Computed values

Formula, Space group, System, Method, Remark, Result
KBa2BiO5, Immm, "P substituting for O (PO) (next to 1 Bi), 1 in 20", PBEsol, -, total magnetic moment per cell 1 μB; largest local spin magnetic moment μ_spin 0.485 μB
Hf4NO, P21/c, -, PBEsol, -, elastic Debye temperature θD 389.9 K
ordered Cd0.4Hg0.6S0.4Te0.6, R3m, "(11-20) slab, 8.8 Å film", r2SCAN, -, mean nearest-neighbour distance 2.631 angstrom; slab thickness between the outermost nuclei 7.731 angstrom; minimum nearest-neighbour distance 2.477 angstrom
NiSn, P6/mmm, "(10-10) slab, 10.6 Å film", PBEsol, -, DOS within ~0.2 eV of EF 0.652 states/eV per atom
Ti3Cu2O, P4132, "(001) slab, 8.3 Å film", r2SCAN, -, surface energy 2.19 J/m²
Nb4InB2P, P-6m2, "(11-20) slab, 4.9 Å film", PBEsol, -, DOS within ~0.2 eV of EF 0.616 states/eV per atom
ordered Mg0.6Hg0.4Se, I-4m2, "(100) slab, 4.3 Å film", BLYP+D3(BJ), doubtful: it includes the strain energy of another functional's geometry, surface energy 0.60 J/m²
ordered Cd0.8Hg0.2S0.8Te0.2, Cm, -, HSE06, -, theoretical largest spacing between adjacent energy levels near the Fermi level 0.968 eV; theoretical HOMO-LUMO gap 0.968 eV